an overlayer of NH3 on the Si-terminated hexagonal MoSi2(10-11) surface (supercell area of 1.07 nm²) was studied in RPBE//rev-vdW-DF2 (remark: not checked against measurements; at best metastable in rev-vdW-DF2), where its average chemisorption or physisorption energy per adsorbate at 3.7 per nm², negative if bound equals -0.02 eV.